First-principles data

formula, symmetry, functional, result
La3GeC, Pmc21, r²SCAN, absorptive part of the interband relative permittivity at 0.5 eV 12; absorptive part of the interband relative permittivity at 0.75 eV 12; absorptive part of the interband relative permittivity at 1 eV 12; absorptive part of the interband relative permittivity at 1.25 eV 18; absorptive part of the interband relative permittivity at 1.5 eV 17; absorptive part of the interband relative permittivity at 2 eV 15
HfTi2Ru3, P4/mmm, r²SCAN, absorptive part of the interband relative permittivity at 3 eV 29; absorptive part of the interband relative permittivity at 5 eV 15
Rh2Zn2Ga, P4/mbm, r²SCAN, absorptive part of the interband relative permittivity at 0.5 eV 12; absorptive part of the interband relative permittivity at 0.75 eV 10; absorptive part of the interband relative permittivity at 1 eV 9.2; absorptive part of the interband relative permittivity at 1.25 eV 10; absorptive part of the interband relative permittivity at 1.5 eV 18; absorptive part of the interband relative permittivity at 2 eV 14
Pd2Pt2Zn, Immm, r²SCAN, absorptive part of the interband relative permittivity at 0.5 eV 96; absorptive part of the interband relative permittivity at 0.75 eV 71; absorptive part of the interband relative permittivity at 1 eV 57; absorptive part of the interband relative permittivity at 1.25 eV 44; absorptive part of the interband relative permittivity at 1.5 eV 36; absorptive part of the interband relative permittivity at 2 eV 23
Ta2RhCu, P4mm, r²SCAN, absorptive part of the interband relative permittivity at 3 eV 22; absorptive part of the interband relative permittivity at 5 eV 12
Ni5Zn2GeB2, P4/mbm, r²SCAN, absorptive part of the interband relative permittivity at 3 eV 9.0; absorptive part of the interband relative permittivity at 5 eV 10
NiPd5Al6, Immm, r²SCAN, absorptive part of the interband relative permittivity at 3 eV 11; absorptive part of the interband relative permittivity at 5 eV 6.0
LaYGa2, P4/mmm, r²SCAN, absorptive part of the interband relative permittivity at 0.5 eV 5.3; absorptive part of the interband relative permittivity at 0.75 eV 21; absorptive part of the interband relative permittivity at 1 eV 42; absorptive part of the interband relative permittivity at 1.25 eV 47; absorptive part of the interband relative permittivity at 1.5 eV 36; absorptive part of the interband relative permittivity at 2 eV 29
Ba6Au2Zn, Fmmm, r2SCAN+rVV10, absorptive part of the interband relative permittivity at 0.5 eV 17; absorptive part of the interband relative permittivity at 0.75 eV 21; absorptive part of the interband relative permittivity at 1 eV 26; absorptive part of the interband relative permittivity at 1.25 eV 26; absorptive part of the interband relative permittivity at 1.5 eV 16; absorptive part of the interband relative permittivity at 2 eV 7.7
LaIr2GaGe, P4/nmm, r²SCAN, absorptive part of the interband relative permittivity at 3 eV 15; absorptive part of the interband relative permittivity at 5 eV 9.0
LaMg2Pd9, P4/mmm, r²SCAN, absorptive part of the interband relative permittivity at 0.5 eV 54; absorptive part of the interband relative permittivity at 0.75 eV 32; absorptive part of the interband relative permittivity at 1 eV 27; absorptive part of the interband relative permittivity at 1.25 eV 20; absorptive part of the interband relative permittivity at 1.5 eV 20; absorptive part of the interband relative permittivity at 2 eV 17
Ti4Co5In, P4/mmm, r²SCAN, absorptive part of the interband relative permittivity at 3 eV 27; absorptive part of the interband relative permittivity at 5 eV 10
Zr8Sn, I4/mmm, r²SCAN, absorptive part of the interband relative permittivity at 0.5 eV 110; absorptive part of the interband relative permittivity at 0.75 eV 78; absorptive part of the interband relative permittivity at 1 eV 61; absorptive part of the interband relative permittivity at 1.25 eV 35; absorptive part of the interband relative permittivity at 1.5 eV 28; absorptive part of the interband relative permittivity at 2 eV 20
YbTa2B6, P6/mmm, r²SCAN, absorptive part of the interband relative permittivity at 3 eV 18; absorptive part of the interband relative permittivity at 5 eV 9.4
ZrCo4Al, F-43m, r²SCAN, absorptive part of the interband relative permittivity at 3 eV 18; absorptive part of the interband relative permittivity at 5 eV 10
Hf2NbC3, P-3m1, r²SCAN, absorptive part of the interband relative permittivity at 0.5 eV 58; absorptive part of the interband relative permittivity at 0.75 eV 28; absorptive part of the interband relative permittivity at 1 eV 14; absorptive part of the interband relative permittivity at 1.25 eV 9.9; absorptive part of the interband relative permittivity at 1.5 eV 8.3; absorptive part of the interband relative permittivity at 2 eV 7.6